Simulation summary

* CdGeN2 in P3m1, (11-20) surface, 6.6 Å film: DFT-PBEsol surface formation energy 0.72 J m⁻²
* C40 niobium disilicide(0001) surface in P6_422, No. 181, 8.8 Å thick layer: DFT (r2SCAN) (remark: doubtful: it includes the strain energy of another functional's geometry) surface formation energy 2.34 J m⁻²
* wurtzite cadmium(II) telluride(10-10) surface in P6_3mc, No. 186, 8.1 Å thick layer: SevenNet-0+D3(BJ) (machine-learned potential) surface formation energy 0.31 J m⁻²
* K2NiF4-type RuBa2O4(001) surface, 13.3 Å thick layer: DFT-PBE surface formation energy 0.39 J m⁻²